compound; system; functional; remark; site-averaged O 1s binding energy shift ΔE_B without final-state effects for the 14 atoms with a first coordination shell of 2 Ga and 1 Zn, relative to the overall O average [eV]; site-averaged O 1s binding energy shift ΔE_B without final-state effects for the 8 atoms with a first coordination shell of 2 Ga and 2 Zn, relative to the overall O average [eV]; mean O 1s core-level binding-energy shift in the initial-state approximation for the 4 sites bonded to 3 Ga, with respect to the mean of all O sites [eV]; site-averaged O 1s binding energy shift ΔE_B without final-state effects for the 19 atoms with a first coordination shell of 1 Ga and 2 Zn, relative to the overall O average [eV]; site-averaged O 1s binding energy shift ΔE_B without final-state effects for the 24 atoms with a first coordination shell of 1 Ga and 3 Zn, relative to the overall O average [eV]; mean O 1s core-level binding-energy shift in the initial-state approximation for the 3 sites bonded to 3 Zn, with respect to the mean of all O sites [eV]
gallium zinc oxide (amorphous, 1 Ga per 2 Zn); 84 O atoms, sample 1, generated by quenching, no defect introduced; r²SCAN; "not checked against measurements; a learned potential made the glass"; 0.13; 0.24; 0.27; -0.36; 0.20; -0.69